Calculated properties

At the HSE06@PBE level, a (11-20)-oriented PbCdSSe surface (R3m, rhombohedral) (6.1 Å thick) shows an ionization energy of 5.5 eV. According to PBE, a (001) film of SnO2 (about 8 Å thick, with S for the outermost O) has an ionization energy of 6.6 eV. According to PBEsol, an ultrathin sheet of germanium monoarsenide (GeAs) has an ionization energy of 5.3 eV. At the HSE06@PBE level, an ultrathin sheet of boron nitride (BN) (P-6m2, hexagonal) (3L) shows an ionization energy of 6.6 eV.